Relaxed structures from a DFT study of Ir on Zn's site in MgZnO2 (Pmc21)

They can include metastable forms and reference structures, such as a clean host or a free molecule. Learned potentials proposed many of the starting structures, and made any amorphous part.

A periodic cell (IrMg16O32Zn15, charge -1, atomic moments summing to 1.9 μB), relaxed in r2SCAN with forces of up to 0.44 eV/Å left:
64
Lattice="-6.5291 5.614 5.1527 -6.5291 5.614 -5.1527 -6.5291 -5.614 5.1527" pbc="T T T"
Mg -6.539 4.676 -2.575
O -4.929 3.692 -2.028
O -8.189 3.759 -2.025
O -9.855 6.581 -2.023
Mg -6.528 0.94 -0.053
Mg -9.802 6.611 -0.063
Mg -13.072 0.971 0.042
Mg -9.786 0.966 -0.029
Mg -3.281 0.964 -0.045
Zn -4.894 3.749 -0.045
Zn -11.413 3.804 -0.01
Zn -8.155 3.764 -0.045
Zn -11.46 9.387 -0.038
O -11.423 1.908 0.207
O -8.139 1.87 0.536
O -4.915 1.864 0.536
O -13.096 4.752 0.514
O -11.455 7.488 0.528
O -6.513 4.698 0.563
O -9.76 4.757 0.554
O -13.062 10.312 0.613
Mg -9.815 -1.127 2.481
Mg -6.553 -0.913 2.528
Mg -3.263 -0.901 2.545
Zn -14.691 1.863 2.548
Zn -4.944 1.891 2.52
Zn -8.196 2.036 2.518
Mg -13.172 4.727 2.464
Mg -9.704 4.707 2.52
Mg -6.445 4.743 2.521
Zn -11.463 7.434 2.518
Zn -14.721 7.517 2.542
Ir -10.759 2.228 2.972
O -11.501 3.999 3.038
O -8.149 -1.883 3.109
O -4.906 -1.74 3.128
O -6.61 0.98 3.097
O -14.705 3.755 3.125
O -4.887 3.761 3.135
O -16.285 6.507 3.142
O -13.104 6.553 3.135
O -9.807 6.565 3.139
O -9.762 0.627 3.247
O -13.225 0.856 3.209
O -8.034 3.894 3.151
Zn -8.174 -1.867 5.091
Mg -13.064 0.975 5.12
Mg -6.569 0.999 5.064
Zn -14.667 3.745 5.102
Zn -8.169 3.772 5.112
Zn -11.39 3.645 5.2
Mg -9.857 0.973 5.272
O -8.2 -3.731 5.708
O -14.712 1.884 5.72
O -8.182 1.886 5.706
O -16.318 4.683 5.694
O -13.033 4.681 5.701
O -9.803 4.714 5.723
O -9.798 -0.937 5.751
O -11.5 1.819 5.96
Mg -9.795 -0.963 7.713
Zn -14.668 1.845 7.699
Zn -11.445 1.923 7.955
O -13.104 0.924 8.368

A periodic cell (IrMg16O32Zn15, charge -1, atomic moments summing to 1.9 μB), relaxed in r2SCAN with forces of up to 0.24 eV/Å left:
64
Lattice="-6.5291 5.614 5.1527 -6.5291 5.614 -5.1527 -6.5291 -5.614 5.1527" pbc="T T T"
Mg -6.527 4.547 -2.633
Mg -9.809 4.683 -2.553
O -8.19 3.74 -2.007
O -4.906 3.675 -2.005
O -9.77 6.572 -2.009
Mg -13.098 0.909 0.048
Mg -6.554 0.946 -0.02
Mg -3.283 0.937 -0.028
Zn -8.162 3.746 -0.024
Zn -4.917 3.737 -0.022
Mg -9.782 6.596 -0.047
Zn -11.437 9.341 -0.042
Mg -9.814 0.929 0.086
Zn -11.463 3.711 0.08
O -11.471 1.808 0.528
O -9.793 4.723 0.547
O -4.915 1.849 0.552
O -8.168 1.873 0.579
O -13.114 4.736 0.553
O -6.536 4.712 0.579
O -11.435 7.456 0.562
O -13.09 10.234 0.56
Zn -4.895 1.862 2.542
Mg -13.177 4.739 2.519
Mg -9.702 4.751 2.5
Mg -9.824 -1.011 2.555
Mg -6.542 -0.926 2.604
Zn -14.602 1.907 2.558
Zn -8.245 1.861 2.571
Mg -6.535 4.668 2.553
Zn -11.434 7.411 2.561
Zn -14.783 7.482 2.557
Ir -11.642 2.419 2.815
O -8.163 -1.864 3.146
O -13.062 0.761 3.085
O -9.785 0.819 3.137
O -4.923 3.744 3.129
O -14.768 3.793 3.149
O -8.161 3.759 3.138
O -9.736 6.596 3.148
O -4.913 -1.826 3.21
O -6.543 0.958 3.154
O -13.133 6.592 3.157
O -11.41 4.324 3.263
O -16.343 6.517 3.253
Zn -8.198 -1.881 5.13
Mg -13 0.973 5.059
Mg -9.857 0.96 5.082
Mg -6.564 0.986 5.116
Zn -8.223 3.731 5.125
Zn -14.679 3.75 5.129
Zn -11.452 3.687 5.219
O -8.197 -3.756 5.725
O -9.826 -0.915 5.737
O -14.652 1.853 5.687
O -8.218 1.851 5.715
O -16.338 4.639 5.743
O -13.077 4.703 5.786
O -9.815 4.692 5.781
O -11.426 1.822 5.896
Mg -9.851 -0.926 7.708
Zn -14.634 1.894 7.683
Zn -11.445 1.878 7.859
O -13.086 0.895 8.373

A periodic cell (IrMg40O80Zn39, atomic moments summing to 2.7 μB), relaxed in r2SCAN:
160
Lattice="13.0582 0 0 6.5291 5.614 -10.3053 6.5291 11.228 5.1527" pbc="T T T"
Zn 11.527 7.522 -7.762
Zn 17.854 7.522 -7.76
Mg 6.508 4.618 -7.741
Mg 9.813 4.619 -7.742
Mg 13.061 4.65 -7.73
Mg 16.318 4.649 -7.729
Zn 14.692 7.495 -7.737
Mg 9.801 10.266 -7.735
Mg 13.065 10.293 -7.73
Mg 16.314 10.293 -7.729
Mg 19.579 10.264 -7.735
Ir 8.161 7.242 -7.6
O 10.024 6.463 -7.078
O 13.093 6.522 -7.124
O 16.289 6.521 -7.122
O 19.357 6.463 -7.077
O 11.441 9.379 -7.139
O 14.689 9.375 -7.143
O 17.938 9.38 -7.139
O 21.219 9.407 -7.122
O 19.581 12.137 -7.127
O 22.85 12.139 -7.127
O 13.057 12.157 -7.124
O 16.315 12.157 -7.124
Zn 4.891 3.741 -5.159
Zn 11.428 3.743 -5.16
Zn 14.688 3.742 -5.153
Zn 8.161 3.75 -5.154
Mg 13.06 6.57 -5.154
Mg 16.317 6.569 -5.151
Mg 13.059 12.188 -5.151
Mg 16.32 12.189 -5.151
Mg 19.588 12.171 -5.154
Mg 22.849 12.172 -5.154
Zn 14.686 14.978 -5.154
Zn 17.959 14.963 -5.155
Zn 24.472 14.964 -5.155
Mg 6.503 6.564 -5.114
Mg 9.816 6.565 -5.114
Zn 8.157 9.354 -5.142
Zn 11.425 9.359 -5.144
Zn 14.686 9.359 -5.147
Zn 17.945 9.359 -5.144
Zn 21.216 14.963 -5.148
O 13.056 4.698 -4.555
O 16.322 4.696 -4.555
O 8.159 7.462 -4.555
O 14.688 7.479 -4.563
O 11.421 13.082 -4.566
O 14.689 13.095 -4.56
O 17.959 13.081 -4.565
O 21.218 13.079 -4.563
O 13.045 15.916 -4.557
O 16.33 15.916 -4.558
O 19.587 15.922 -4.552
O 22.847 15.923 -4.551
O 6.526 4.687 -4.544
O 9.795 4.689 -4.544
O 11.44 7.484 -4.545
O 17.938 7.484 -4.546
O 9.793 10.302 -4.54
O 13.057 10.316 -4.549
O 16.316 10.316 -4.548
O 19.58 10.301 -4.541
Zn 4.903 1.868 -2.577
Zn 8.166 1.871 -2.584
Zn 11.429 1.869 -2.578
Zn 14.693 1.868 -2.558
Mg 6.528 4.652 -2.574
Mg 9.794 4.653 -2.574
Mg 13.057 4.658 -2.583
Mg 16.322 4.658 -2.583
Zn 8.156 7.48 -2.561
Zn 11.432 7.489 -2.562
Zn 14.685 7.482 -2.576
Zn 17.941 7.488 -2.563
Mg 9.793 10.262 -2.569
Mg 13.06 10.268 -2.576
Mg 16.321 10.268 -2.575
Mg 19.587 10.261 -2.57
Zn 11.419 13.069 -2.574
Zn 14.695 13.086 -2.569
Zn 17.968 13.071 -2.573
Zn 21.223 13.084 -2.57
O 4.895 3.752 -1.993
O 8.162 3.751 -1.988
O 11.426 3.752 -1.992
O 14.69 3.76 -2
O 6.521 6.527 -1.978
O 9.794 6.528 -1.977
O 13.058 6.527 -1.969
O 16.315 6.528 -1.971
O 8.161 9.358 -1.983
O 11.429 9.368 -1.98
O 14.69 9.363 -1.987
O 17.952 9.368 -1.981
O 9.789 12.129 -1.964
O 13.062 12.138 -1.973
O 16.326 12.138 -1.972
O 19.596 12.129 -1.965
O 11.41 14.947 -1.993
O 17.969 14.949 -1.994
O 14.69 14.976 -1.991
O 21.219 14.966 -1.99
Mg 3.276 0.948 -0.009
Mg 6.538 0.947 -0.016
Mg 9.787 0.947 -0.017
Mg 13.049 0.948 -0.008
Zn 8.164 3.748 0.001
Zn 4.898 3.752 -0.007
Zn 11.427 3.751 -0.006
Zn 14.693 3.757 -0.005
Mg 6.527 6.571 -0.005
Mg 9.796 6.572 -0.003
Mg 13.06 6.569 0.001
Mg 16.322 6.571 0
Zn 8.167 9.358 0.008
Zn 11.433 9.358 0.008
Zn 14.696 9.356 0.004
Zn 17.959 9.359 0.008
Mg 9.794 12.181 0.009
Mg 13.061 12.182 0
Mg 16.326 12.182 0.001
Mg 19.593 12.181 0.007
O 1.634 1.868 0.482
O 4.911 1.864 0.569
O 8.163 1.863 0.578
O 11.413 1.863 0.571
O 3.271 4.699 0.601
O 6.531 4.699 0.603
O 9.795 4.7 0.604
O 13.055 4.697 0.601
O 8.161 7.472 0.584
O 11.427 7.473 0.587
O 14.691 7.473 0.589
O 17.955 7.473 0.586
O 9.799 10.306 0.606
O 13.065 10.309 0.603
O 16.325 10.309 0.603
O 19.591 10.306 0.605
O 11.43 13.087 0.586
O 14.694 13.092 0.581
O 17.958 13.088 0.585
O 21.222 13.089 0.598
Zn 4.888 7.482 2.576
Zn 8.156 7.494 2.576
Zn 11.426 7.481 2.578
Zn 14.685 7.472 2.579
Mg 6.525 10.269 2.576
Mg 9.798 10.269 2.576
Mg 13.062 10.266 2.573
Mg 16.318 10.267 2.573
O 8.161 9.372 3.163
O 11.43 9.363 3.162
O 14.69 9.357 3.166
O 17.95 9.364 3.161
O 9.806 12.139 3.171
O 13.067 12.14 3.169
O 16.322 12.14 3.168
O 19.58 12.139 3.172

A periodic cell (IrMg16O32Zn15, charge +3), relaxed in HSE06 with forces of up to 0.40 eV/Å left:
64
Lattice="-6.5291 5.614 5.1527 -6.5291 5.614 -5.1527 -6.5291 -5.614 5.1527" pbc="T T T"
Mg -6.526 4.517 -2.638
Mg -9.779 4.667 -2.539
O -8.157 3.757 -1.973
O -4.896 3.762 -1.951
O -9.788 6.528 -1.944
Mg -6.517 0.953 0.002
Mg -3.275 0.953 0.001
Zn -8.143 3.749 -0.001
Zn -4.896 3.726 0.043
Mg -13.046 6.592 0.027
Mg -9.804 6.592 0.026
Zn -11.425 9.335 -0.014
Mg -13.082 0.939 0.087
Mg -9.769 0.94 0.088
Zn -11.425 3.791 0.069
O -4.896 1.848 0.61
O -8.147 1.867 0.591
O -13.069 4.698 0.585
O -9.782 4.698 0.585
O -6.524 4.697 0.641
O -11.425 7.484 0.625
O -13.058 10.294 0.589
O -11.426 1.856 0.862
Mg -9.795 -1.098 2.515
Zn -14.886 1.968 2.506
Zn -7.964 1.969 2.506
Mg -13.15 4.726 2.518
Mg -9.7 4.726 2.519
Mg -6.542 -0.947 2.613
Zn -4.896 1.863 2.584
Mg -16.339 4.663 2.621
Mg -6.51 4.663 2.621
Zn -14.683 7.493 2.609
Zn -11.425 7.482 2.598
Ir -11.42 1.854 2.914
O -13.008 0.929 3.092
O -9.84 0.929 3.092
O -11.425 3.689 3.052
O -8.164 -1.857 3.179
O -4.896 -1.868 3.193
O -6.533 0.914 3.209
O -4.896 3.736 3.171
O -14.677 3.755 3.182
O -8.172 3.755 3.182
O -13.056 6.53 3.19
O -9.793 6.529 3.189
O -16.338 6.55 3.229
O -11.426 1.873 4.988
Zn -8.178 -1.865 5.152
Mg -13.132 0.904 5.208
Mg -9.719 0.905 5.207
Zn -14.686 3.736 5.169
Zn -8.164 3.736 5.169
Zn -11.425 3.836 5.296
O -8.173 -3.747 5.744
O -16.321 4.68 5.742
O -9.797 -0.916 5.794
O -14.683 1.863 5.771
O -8.167 1.863 5.771
O -13.056 4.687 5.779
O -9.794 4.687 5.779
Zn -14.696 1.879 7.761
Zn -11.425 1.877 8.084
O -13.04 0.937 8.381

A periodic cell (IrMg16O32Zn15, charge +2, net moment 1 μB), relaxed in HSE06 with forces of up to 0.15 eV/Å left:
64
Lattice="-6.5291 5.614 5.1527 -6.5291 5.614 -5.1527 -6.5291 -5.614 5.1527" pbc="T T T"
Mg -6.556 4.522 -2.65
Mg -9.794 4.664 -2.552
O -8.182 3.723 -1.995
O -4.896 3.781 -1.978
O -9.822 6.534 -1.967
Mg -6.529 0.959 -0.013
Mg -3.29 0.955 -0.014
Zn -8.15 3.739 -0.022
Zn -4.899 3.747 0.015
Mg -13.066 6.589 0.01
Mg -9.829 6.593 0.002
Zn -11.418 9.35 -0.022
Mg -13.111 0.938 0.068
Mg -9.803 0.959 0.095
Zn -11.43 3.768 0.077
O -8.158 1.866 0.57
O -4.908 1.866 0.585
O -13.065 4.703 0.59
O -9.782 4.702 0.559
O -6.537 4.687 0.629
O -11.445 7.49 0.605
O -13.066 10.287 0.566
O -11.483 1.848 0.812
Mg -9.8 -0.984 2.538
Zn -14.855 1.933 2.507
Zn -8.037 1.961 2.514
Mg -13.065 4.69 2.539
Mg -9.688 4.717 2.507
Mg -6.537 -0.936 2.584
Zn -4.914 1.88 2.565
Mg -16.313 4.672 2.588
Mg -6.495 4.675 2.603
Zn -14.694 7.463 2.589
Zn -11.423 7.498 2.581
Ir -11.547 1.817 2.901
O -13.194 0.821 3.095
O -9.778 1.033 3.077
O -11.314 3.737 3.072
O -4.908 -1.866 3.192
O -8.172 -1.826 3.162
O -6.539 0.926 3.188
O -14.658 3.755 3.159
O -8.134 3.779 3.168
O -4.873 3.755 3.155
O -16.354 6.547 3.227
O -13.051 6.526 3.172
O -9.796 6.54 3.171
O -11.499 1.85 4.987
Zn -8.176 -1.847 5.143
Mg -13.191 0.883 5.148
Mg -9.754 0.943 5.126
Zn -8.177 3.737 5.146
Zn -14.69 3.749 5.152
Zn -11.416 3.829 5.185
O -8.2 -3.731 5.719
O -16.321 4.694 5.746
O -9.802 -0.884 5.758
O -14.718 1.874 5.755
O -8.189 1.863 5.754
O -13.046 4.691 5.751
O -9.801 4.692 5.772
Zn -14.713 1.907 7.743
Zn -11.438 1.881 8.058
O -13.06 0.948 8.36

A periodic cell (IrMg16O32Zn15, charge +1, net moment 2 μB), relaxed in HSE06 with forces of up to 0.14 eV/Å left:
64
Lattice="-6.5291 5.614 5.1527 -6.5291 5.614 -5.1527 -6.5291 -5.614 5.1527" pbc="T T T"
Mg -6.55 4.564 -2.626
Mg -9.797 4.677 -2.555
O -8.187 3.734 -1.992
O -4.903 3.752 -1.979
O -9.826 6.544 -1.965
Mg -6.534 0.963 -0.015
Mg -3.282 0.962 -0.014
Zn -8.153 3.75 -0.014
Zn -4.905 3.753 0.01
Mg -9.812 6.595 0.001
Zn -11.431 9.344 -0.021
Mg -13.093 0.943 0.103
Mg -9.79 0.946 0.118
Zn -11.436 3.778 0.086
O -8.15 1.878 0.573
O -4.907 1.868 0.576
O -13.085 4.713 0.576
O -9.783 4.712 0.569
O -6.534 4.707 0.624
O -11.439 7.481 0.605
O -13.072 10.278 0.574
O -11.449 1.87 0.753
Mg -9.79 -1.029 2.537
Zn -14.797 1.914 2.535
Zn -8.076 1.914 2.538
Mg -13.102 4.702 2.535
Mg -9.743 4.71 2.527
Mg -6.541 -0.933 2.595
Zn -4.906 1.882 2.558
Mg -16.335 4.674 2.595
Mg -6.524 4.67 2.597
Zn -14.716 7.479 2.584
Zn -11.433 7.477 2.585
Ir -11.472 1.858 2.863
O -13.226 0.822 3.094
O -9.655 0.851 3.088
O -11.413 3.899 3.102
O -8.152 -1.87 3.163
O -4.906 -1.859 3.193
O -6.512 0.932 3.19
O -14.693 3.765 3.162
O -8.163 3.767 3.162
O -4.899 3.757 3.154
O -16.355 6.544 3.244
O -13.082 6.548 3.17
O -9.785 6.551 3.172
O -11.452 1.873 4.985
Zn -8.187 -1.857 5.142
Mg -13.149 0.904 5.085
Mg -9.74 0.915 5.072
Zn -14.68 3.742 5.148
Zn -8.191 3.739 5.145
Zn -11.432 3.851 5.136
Mg -6.538 0.981 5.157
O -8.196 -3.733 5.726
O -14.69 1.863 5.749
O -16.326 4.666 5.735
O -9.809 -0.897 5.773
O -8.193 1.862 5.75
O -13.063 4.705 5.771
O -9.804 4.705 5.775
Zn -14.688 1.878 7.735
Zn -11.436 1.883 8.081
O -13.05 0.931 8.385

A periodic cell (IrMg16O32Zn15, net moment 3 μB), relaxed in HSE06 with forces of up to 0.10 eV/Å left:
64
Lattice="-6.5291 5.614 5.1527 -6.5291 5.614 -5.1527 -6.5291 -5.614 5.1527" pbc="T T T"
Mg -6.535 4.648 -2.583
O -4.899 3.747 -1.99
O -8.171 3.755 -1.984
O -9.809 6.537 -1.972
Mg -9.797 0.959 -0.025
Mg -6.535 0.956 -0.001
Mg -3.278 0.957 -0.011
Zn -4.902 3.747 -0.001
Zn -11.435 3.791 -0.027
Zn -8.17 3.757 -0.002
Mg -9.796 6.582 -0.003
Zn -11.439 9.364 0.003
O -11.453 1.888 0.436
O -8.17 1.867 0.584
O -4.906 1.863 0.581
O -13.074 4.71 0.592
O -9.8 4.71 0.598
O -6.533 4.696 0.601
O -11.427 7.483 0.593
O -13.071 10.309 0.599
Mg -9.778 -1.011 2.566
Mg -6.537 -0.949 2.579
Mg -3.263 -0.943 2.571
Ir -11.286 1.786 2.594
Zn -14.724 1.883 2.562
Zn -8.106 1.885 2.563
Zn -4.891 1.873 2.568
Mg -16.336 4.648 2.593
Mg -13.09 4.678 2.563
Mg -9.795 4.666 2.568
Mg -6.531 4.655 2.571
Zn -14.689 7.495 2.589
Zn -11.434 7.473 2.578
O -4.897 -1.846 3.139
O -8.147 -1.891 3.163
O -13.166 0.881 3.197
O -6.503 0.921 3.18
O -4.909 3.749 3.171
O -14.701 3.756 3.167
O -8.166 3.753 3.161
O -11.451 3.853 3.196
O -16.322 6.528 3.154
O -13.068 6.54 3.184
O -9.796 6.535 3.172
O -9.6 0.803 3.283
Mg -6.56 -4.668 5.14
Zn -8.171 -1.871 5.146
Mg -6.53 0.97 5.149
Mg -9.774 0.939 5.239
Mg -13.062 0.959 5.156
Zn -14.69 3.746 5.151
Zn -8.175 3.747 5.152
Zn -11.439 3.755 5.176
O -8.179 -3.752 5.732
O -14.695 1.868 5.739
O -11.425 1.864 5.746
O -16.329 4.703 5.748
O -9.801 -0.942 5.782
O -8.148 1.877 5.761
O -13.076 4.705 5.764
O -9.797 4.704 5.753
Zn -14.688 1.853 7.722
Zn -11.438 1.876 7.75
O -13.065 0.905 8.318

A periodic cell (IrMg16O32Zn15, charge -1, net moment 2 μB), relaxed in HSE06:
64
Lattice="-6.5291 5.614 5.1527 -6.5291 5.614 -5.1527 -6.5291 -5.614 5.1527" pbc="T T T"
Mg -6.489 4.708 -2.581
O -4.902 3.692 -1.989
O -8.151 3.796 -2.005
O -9.822 6.551 -1.989
Mg -6.526 0.929 -0.021
Mg -3.295 0.935 -0.045
Zn -4.898 3.75 0
Zn -11.461 3.818 0.013
Zn -8.155 3.786 -0.024
Mg -9.794 6.586 -0.018
Zn -11.455 9.364 -0.003
Mg -13.101 0.976 0.058
Mg -9.852 1.009 0.088
O -8.128 1.889 0.52
O -11.526 1.967 0.535
O -4.909 1.857 0.56
O -13.131 4.748 0.55
O -9.791 4.722 0.577
O -6.519 4.732 0.585
O -11.443 7.474 0.568
O -13.071 10.313 0.6
Mg -9.799 -1.058 2.522
Zn -14.711 1.888 2.548
Zn -8.154 1.928 2.51
Zn -4.902 1.881 2.548
Mg -9.825 4.576 2.548
Mg -13.109 4.65 2.52
Mg -6.554 -0.941 2.579
Mg -3.269 -0.933 2.557
Ir -10.87 1.607 2.613
Mg -6.524 4.697 2.563
Zn -11.446 7.429 2.557
Zn -14.695 7.514 2.644
Mg -16.349 4.675 2.665
O -8.159 -1.927 3.138
O -13.141 0.945 3.13
O -6.532 0.952 3.14
O -11.505 3.803 3.118
O -9.806 6.484 3.138
O -4.906 -1.806 3.169
O -14.718 3.762 3.164
O -8.131 3.786 3.168
O -4.927 3.753 3.168
O -13.08 6.514 3.168
O -16.344 6.563 3.224
O -9.429 0.635 3.459
Zn -8.218 -1.858 5.125
Mg -13.028 0.991 5.075
Mg -6.573 0.998 5.114
Zn -14.668 3.733 5.139
Zn -11.443 3.708 5.074
Zn -8.176 3.758 5.154
Mg -9.794 0.948 5.353
O -8.23 -3.741 5.711
O -14.68 1.852 5.727
O -16.318 4.674 5.701
O -9.822 4.689 5.734
O -11.444 1.878 5.825
O -8.159 1.905 5.811
O -13.059 4.687 5.76
O -9.823 -0.947 5.853
Zn -14.691 1.813 7.714
Zn -11.462 1.914 7.808
O -13.068 0.919 8.377

A periodic cell (IrMg16O32Zn15, charge -3), relaxed in HSE06 with forces of up to 0.11 eV/Å left:
64
Lattice="-6.5291 5.614 5.1527 -6.5291 5.614 -5.1527 -6.5291 -5.614 5.1527" pbc="T T T"
Mg -6.554 4.625 -2.568
O -4.933 3.639 -2.033
O -8.208 3.738 -1.988
O -9.866 6.581 -2.001
Mg -3.277 0.931 -0.053
Zn -4.876 3.744 -0.054
Mg -6.519 0.904 -0.032
Zn -8.149 3.739 -0.002
Mg -9.782 6.59 -0.044
Zn -11.477 9.353 -0.039
Mg -13.097 0.927 0.073
Mg -9.788 0.955 0.102
Zn -11.418 3.768 0.112
O -11.453 1.865 0.161
O -4.9 1.852 0.533
O -13.133 4.738 0.516
O -6.491 4.703 0.533
O -11.45 7.451 0.537
O -8.107 1.855 0.555
O -9.747 4.749 0.565
O -13.081 10.259 0.621
Mg -9.812 -1.156 2.49
Zn -4.952 1.88 2.523
Mg -13.202 4.728 2.473
Mg -6.422 4.752 2.491
Zn -11.453 7.365 2.532
Mg -6.551 -0.935 2.561
Mg -3.278 -0.914 2.586
Zn -14.706 1.866 2.552
Zn -8.308 1.981 2.586
Mg -9.736 4.588 2.562
Zn -14.751 7.501 2.57
Ir -10.755 2.252 3.022
O -8.14 -1.952 3.109
O -6.58 0.969 3.111
O -14.735 3.751 3.138
O -4.881 3.754 3.134
O -7.968 3.905 3.147
O -11.557 4.169 3.079
O -9.781 6.53 3.133
O -4.908 -1.735 3.214
O -9.614 0.524 3.235
O -13.295 0.792 3.184
O -13.123 6.565 3.155
O -16.261 6.487 3.253
Zn -8.21 -1.862 5.08
Mg -12.986 0.999 5.068
Mg -9.873 1.008 5.135
Mg -6.581 0.981 5.067
Zn -11.336 3.577 5.079
Zn -14.64 3.736 5.116
Zn -8.232 3.717 5.073
O -8.216 -3.734 5.711
O -14.677 1.859 5.701
O -16.329 4.626 5.696
O -13.025 4.656 5.742
O -9.811 -0.932 5.776
O -8.172 1.857 5.753
O -9.789 4.725 5.782
O -11.484 1.77 6.069
Mg -9.805 -0.933 7.732
Zn -14.649 1.793 7.681
Zn -11.429 1.915 8.047
O -13.109 0.895 8.401

A periodic cell (IrMg16O32Zn15, charge -2, net moment 1 μB), relaxed in HSE06:
64
Lattice="-6.5291 5.614 5.1527 -6.5291 5.614 -5.1527 -6.5291 -5.614 5.1527" pbc="T T T"
Mg -6.551 4.638 -2.57
O -8.198 3.728 -2.006
O -4.92 3.678 -2.024
O -9.859 6.567 -2.008
Mg -9.792 6.592 -0.05
Mg -13.094 0.934 0.049
Mg -6.522 0.916 -0.033
Mg -3.28 0.932 -0.042
Mg -9.79 0.958 0.034
Zn -8.153 3.744 -0.027
Zn -4.89 3.734 -0.041
Zn -11.418 3.771 0.047
Zn -11.459 9.36 -0.027
O -11.45 1.87 0.148
O -4.905 1.847 0.542
O -8.124 1.856 0.546
O -13.111 4.732 0.536
O -11.45 7.461 0.543
O -9.757 4.742 0.557
O -6.507 4.687 0.558
O -13.071 10.274 0.617
Mg -9.805 -1.1 2.513
Zn -4.942 1.875 2.531
Zn -8.241 1.973 2.544
Mg -9.723 4.632 2.535
Mg -13.162 4.712 2.493
Mg -6.447 4.721 2.517
Zn -11.446 7.41 2.533
Mg -6.548 -0.935 2.554
Mg -3.269 -0.922 2.569
Zn -14.7 1.857 2.557
Zn -14.726 7.488 2.56
Ir -10.792 2.217 3.008
O -8.148 -1.917 3.125
O -6.578 0.959 3.117
O -14.714 3.748 3.14
O -4.884 3.748 3.144
O -11.512 4.068 3.109
O -9.796 6.529 3.141
O -4.906 -1.75 3.173
O -13.282 0.798 3.212
O -8.014 3.859 3.154
O -16.266 6.482 3.198
O -13.096 6.55 3.153
O -9.629 0.623 3.254
Zn -8.192 -1.872 5.103
Mg -13.03 0.976 5.106
Mg -6.574 0.978 5.079
Zn -14.661 3.737 5.12
Zn -8.194 3.735 5.104
Mg -9.875 0.982 5.208
Zn -11.381 3.599 5.157
O -8.21 -3.743 5.716
O -14.699 1.867 5.718
O -8.18 1.862 5.736
O -16.325 4.657 5.714
O -13.037 4.664 5.734
O -9.812 -0.941 5.766
O -9.798 4.701 5.755
O -11.497 1.79 6.029
Mg -9.799 -0.961 7.725
Zn -14.671 1.822 7.696
Zn -11.442 1.899 8.017
O -13.125 0.889 8.377

A periodic cell (IrMg16O32Zn15, charge -1), relaxed in HSE06 with forces of up to 0.21 eV/Å left:
64
Lattice="-6.5291 5.614 5.1527 -6.5291 5.614 -5.1527 -6.5291 -5.614 5.1527" pbc="T T T"
Mg -6.528 4.659 -2.564
O -4.935 3.647 -1.991
O -8.188 3.753 -2.024
O -9.874 6.549 -2.004
Mg -6.495 0.919 -0.051
Mg -3.271 0.934 -0.039
Zn -4.889 3.745 0.003
Zn -8.124 3.805 -0.043
Zn -11.436 3.874 -0.007
Mg -9.787 6.608 -0.038
Zn -11.458 9.364 0.007
Mg -13.044 1.011 0.142
Mg -9.802 1.043 0.086
O -8.071 1.904 0.442
O -13.134 4.756 0.514
O -4.892 1.846 0.554
O -6.494 4.731 0.618
O -9.759 4.751 0.551
O -11.453 7.467 0.552
O -13.053 10.328 0.622
O -11.455 2.049 0.658
Mg -9.835 -1.113 2.524
Mg -3.279 -0.932 2.54
Zn -4.953 1.881 2.538
Zn -8.218 2.001 2.463
Mg -13.116 4.613 2.473
Mg -9.76 4.578 2.518
Zn -11.443 7.396 2.539
Mg -6.573 -0.928 2.559
Ir -10.702 1.842 2.585
Zn -14.725 1.858 2.571
Mg -6.473 4.741 2.593
Zn -14.686 7.48 2.645
Mg -16.336 4.651 2.699
O -11.476 3.742 2.997
O -8.17 -1.921 3.133
O -6.624 0.973 3.106
O -13.066 6.459 3.138
O -9.801 6.475 3.142
O -4.921 -1.789 3.164
O -13.256 0.834 3.197
O -14.702 3.741 3.185
O -4.915 3.742 3.188
O -8.066 3.86 3.192
O -16.358 6.554 3.223
O -9.734 0.522 3.516
Zn -11.431 3.689 5.031
Zn -8.223 -1.864 5.12
Mg -13.051 0.978 5.089
Mg -6.595 1.01 5.085
Zn -14.667 3.738 5.158
Zn -8.162 3.759 5.154
Mg -9.816 0.911 5.399
O -8.207 -3.74 5.725
O -16.324 4.703 5.713
O -13.028 4.674 5.73
O -9.833 4.677 5.709
O -14.688 1.867 5.764
O -11.459 1.882 5.815
O -8.178 1.893 5.801
O -9.811 -0.981 5.898
Zn -14.67 1.803 7.748
Zn -11.454 1.938 7.795
O -13.028 0.958 8.444

A periodic cell (IrMg16O32Zn15, net moment 1 μB), relaxed in HSE06 with forces of up to 0.18 eV/Å left:
64
Lattice="-6.5291 5.614 5.1527 -6.5291 5.614 -5.1527 -6.5291 -5.614 5.1527" pbc="T T T"
Mg -6.51 4.697 -2.573
O -4.916 3.704 -1.982
O -8.16 3.78 -2.005
O -9.817 6.536 -1.992
Mg -6.53 0.931 -0.022
Mg -3.292 0.941 -0.03
Mg -9.834 1.016 0.042
Zn -4.912 3.742 0.011
Zn -11.455 3.848 -0.001
Zn -8.154 3.787 -0.024
Mg -9.789 6.592 -0.02
Zn -11.457 9.366 0.002
Mg -13.081 0.993 0.096
O -8.142 1.883 0.537
O -13.129 4.743 0.539
O -4.915 1.853 0.568
O -9.789 4.725 0.575
O -6.527 4.734 0.6
O -11.433 7.481 0.575
O -13.067 10.326 0.61
O -11.485 2.003 0.687
Mg -9.799 -1.104 2.535
Mg -3.273 -0.945 2.546
Zn -8.093 1.943 2.513
Mg -13.143 4.643 2.498
Mg -9.812 4.601 2.536
Mg -6.545 -0.956 2.567
Ir -10.871 1.771 2.635
Zn -14.708 1.881 2.563
Zn -4.895 1.877 2.552
Mg -6.522 4.707 2.582
Zn -11.448 7.437 2.561
Zn -14.682 7.505 2.626
Mg -16.358 4.658 2.651
O -11.523 3.704 3.014
O -8.153 -1.923 3.139
O -6.534 0.932 3.142
O -13.103 0.954 3.127
O -9.813 6.482 3.15
O -4.904 -1.831 3.171
O -4.932 3.747 3.176
O -14.73 3.756 3.178
O -8.139 3.786 3.171
O -13.073 6.493 3.165
O -16.35 6.56 3.199
O -9.549 0.663 3.395
Zn -8.211 -1.874 5.125
Mg -13.047 0.984 5.081
Mg -6.553 0.997 5.117
Zn -11.453 3.711 5.068
Zn -14.691 3.741 5.151
Zn -8.169 3.763 5.16
Mg -9.775 0.92 5.367
O -8.218 -3.745 5.725
O -14.681 1.861 5.743
O -16.336 4.716 5.731
O -13.05 4.677 5.737
O -9.84 4.676 5.71
O -9.819 -0.96 5.838
O -11.431 1.869 5.768
O -8.153 1.894 5.786
Zn -14.684 1.807 7.731
Zn -11.46 1.908 7.758
O -13.042 0.936 8.41
